Simulation summary

With DFT (r2SCAN), we obtain for a random mixed crystal of Rh0.125Zr2.875N4 (Pnma, #62) a volume of 12.3 Å³ per atom.
Calculations on UNi2B2C (I4/mmm, #139) with DFT (r2SCAN) yield a volume of 10.8 Å³ per atom.
Calculations on the (11-1) surface of BaGa2Si2O8 (C2/c) (ending in O over GaSi, 2 O and 4 O, from the bulk band edges) with DFT (r2SCAN) yield an ionization energy of 7.06 eV.
With DFT (r2SCAN), we obtain for a (010)-oriented Ca3Ru2O7 surface (P2/c, #13) (terminated by 2 O over O) an outer atoms move out from slab middle (O) of -0.07 Å.
Calculations on a (010)-oriented Sc2TeS2 surface (Immm, #71) (terminated by Sc2TeS2 over Sc2TeS2) with r2SCAN+rVV10 yield an outer atoms move out from slab middle (Sc) of -0.14 Å, an outer atoms move out from slab middle (Te) of 0.56 Å and an outer atoms move out from slab middle (S) of 0.04 Å.
Calculations on the vacancy–hydrogen complex (V_C–H_i) in C (Fd-3m, #227) with hybrid DFT (HSE06) (remark: v_C–H_i(-3) may not be converged; shallow levels aren't counted) yield a lowest stable charge of -3 e.
With r2SCAN+rVV10 with HSE06 band edges, we obtain for substitutional carbon in fibrous red P (2i site at (0.04, 0.1, 0.35), under the growth conditions most favorable for the defect) a formation energy with Fermi level at valence band top (charge +1) of 2.27 eV, a formation energy with Fermi level at valence band top (charge 0) of 1.83 eV and a formation energy with Fermi level at valence band top (charge -1) of 2.88 eV.
With r2SCAN+rVV10, we obtain for a dilute Ba solute in WTe2 (Pmn21) (remark: it replaces Te) a heat of solution at saturation of 3.00 eV and a change of volume of 6.3 Å³ per solute atom.
Calculations on Cd vacancy in Cd4Te3Se (R3m) (site 3a at 0 0 0.49) with r2SCAN+rVV10 with HSE06 band edges yield a unpaired electrons (charge 0) of 0.00, a unpaired electrons (charge -1) of 1 and a unpaired electrons (charge -2) of 0.00.
Calculations on a (0001)-oriented anti-CdI2-type Ag2F surface (terminated by a half layer of F over Ag) with DFT (r2SCAN) yield an outer atoms move out from slab middle (F) of -0.37 Å.
Calculations on a (11-1)-oriented InWO4 surface (P21/c, #14) (terminated by O over O and In2W2O4, from the bulk band edges) with r2SCAN+U yield an ionization energy of 5.49 eV.
With DFT (r2SCAN), we obtain for a (112)-oriented NdRh2B2C surface (I4/mmm, #139) (terminated by B over NdRh2C) an outer atoms move out from slab middle (B) of -0.38 Å.
With hybrid DFT (HSE06), we obtain for a (100)-oriented Bi2TiO5 surface (Cmc21, #36) (terminated by O over Bi, O and TiO, from the bulk band edges) an ionization energy of 8.03 eV.
Calculations on a vacancy of Zn next to a vacancy of Zn in wurtzite ZnO (P63mc) with hybrid DFT (HSE06) (remark: the host may rearrange around v_Zn–v_Zn(-1)) yield a metastable transition level above valence band (-1/-2) of 1.73 eV and a metastable transition level below conduction band (-1/-2) of 0.80 eV.
With DFT (r2SCAN), we obtain for the aluminum–indium complex (Al_Zn–In_Zn) in sphalerite ZnSe a metastable transition level above valence band (+2/+1) of 1.78 eV and a metastable transition level above valence band (+1/0) of 1.79 eV.
Calculations on a (100)-oriented La3Mn4Sn4 surface (Immm, #71) (terminated by La3Mn4Sn4 over La3Mn4Sn4) with DFT (r2SCAN) yield a tensile surface stress averaged over directions of 0.9 N/m.